Simulation summary

[r2SCAN+rVV10] dehydroxylated α-quartz SiO2(0001) with a siloxane-bridge termination, gain peak (mostly the antisymmetric deformation of CH3 bonded to N; the lower in wavenumber of 2 such) in the infrared difference spectrum (after less before, reacting groups only, field normal to the surface, 20 cm-1 line width) of the step SiMe3(NMe2) → SiMe3* + NMe2*, 1.4 nm² supercell (remark: such values missed their lab check in r2SCAN+rVV10; the product may have lower forms): harm. freq. = 1495 cm⁻¹
[DFT (PBEsol)] β-Si3N4(0001) with 6.0 NH2/nm² and 6.0 NH/nm², band of the bend of NH bonded to two Si (mixed with the torsion of NH2 bonded to Si; the 3rd highest in wavenumber of 3 such; one mode per cell) at the reacting site before the step N-HfCl3* + NH3 → N-HfCl2(NH2)* + HCl (earlier: HfCl4 binds at N-H and loses Cl as HCl), 1.5 nm² supercell (remark: such values missed their lab check in r2SCAN+rVV10): harm. freq. = 688 cm⁻¹
[r2SCAN meta-GGA] wurtzite gallium(III) nitride (P6_3mc), substitutional phosphorus on the nitrogen site next to a nitrogen-site vacancy, charge +3, Cs symmetry, local vibrational mode: the highest of 3, in a phonon gap (remark: its lab check passed, but had no case like this): harm. freq. = 513 cm⁻¹
[RPBE at r2SCAN's lattice] monoclinic HfO2 (P21/c), La on Hf's site next to interstitial H, charge -2, C1 symmetry, local vibrational mode: the 3rd highest of 3: harmonic vibrational frequency (96-site supercell, single k-point) = 964 cm⁻¹